{"compound": "MoHfS₄", "space_group": "Pm, No. 6", "method": "SCAN+rVV10", "average DOS within approximately ±0.2 eV of the Fermi level [states/eV per atom]": 0.531}
{"compound": "BiLaO₂Se", "space_group": "P2₁/m, No. 11", "system": "-1.5% axial strain in the [001] direction", "method": "PBEsol", "E(ε) − E(0) [meV per atom]": 1.586, "uniaxial stress (tension positive) [GPa]": -1.628}
{"compound": "MgCsH₂F", "space_group": "P4/mmm, No. 123", "method": "PBEsol", "volume per atom [Å³ per atom]": 14.8}
{"compound": "K₂TeBr₄", "space_group": "I4/mmm, No. 139", "method": "BEEF-vdW", "remark": "doubtful", "harmonic mean of the directional hole effective masses [m0]": 5.590}
{"compound": "Tl₂Se₃", "space_group": "C2/c, No. 15", "method": "GAM", "remark": "doubtful: it includes the strain energy of another functional's geometry", "enthalpy of formation [eV/atom]": 0.15}
{"compound": "ReSSe", "space_group": "P3m1, No. 156", "method": "rVV10", "average DOS within approximately ±0.4 eV of the Fermi level [states/eV per atom]": 0.937, "arithmetic mean of the Voigt and Reuss shear moduli [GPa]": 15.58, "Hill Young's modulus EH [GPa]": 41.02, "elastic stiffness coefficient c11 [GPa]": 58.31, "elastic stiffness coefficient c12 [GPa]": 16.15, "elastic stiffness coefficient c13 [GPa]": 32.40}
{"compound": "InBiS3", "space_group": "C2/m", "method": "HSE06+D3(BJ)", "volume per atom [Å³ per atom]": 23.9}
{"compound": "AgMgRbTe₂", "space_group": "I-4m2, No. 119", "method": "PBEsol", "bulk modulus B [GPa]": 23}
{"compound": "Zr₂N", "space_group": "I4₁/amd, No. 141", "system": "+3% isotropic strain within the (001) plane", "method": "mBEEF", "average DOS within approximately ±0.2 eV of the Fermi level [states/eV per atom]": 0.497, "E(ε) − E(0) [meV per atom]": 28.61, "mean in-plane stress σ∥ (positive = tensile) [GPa]": 8.852}
{"compound": "SnSiO4", "space_group": "Cmmm", "system": "+3% biaxial strain in the (010) plane", "method": "DD-RSH-CAM", "theoretical bandgap [eV]": 4.56}
{"compound": "SnSiGe2", "space_group": "Pmm2", "method": "PBEsol", "minimum optical phonon frequency ω_min at the Γ point (imaginary modes negative) [cm-1]": 65.74, "mean κ_lat (T = 300 K) [W/mK]": 35.37, "isotropic average of the lattice thermal conductivity tensor at 300 K in the absence of isotopic disorder [W/mK]": 38.88}
{"compound": "AlGa₄P₄Sb", "space_group": "Imm2, No. 44", "system": "-2% isotropic strain within the (001) plane", "method": "HSE06", "theoretical bandgap [eV]": 1.11}